First-principles data

HSE06+D3(BJ) gives C2H6Zn [P2_1/c] a mean electron mass of 0.73 m_e.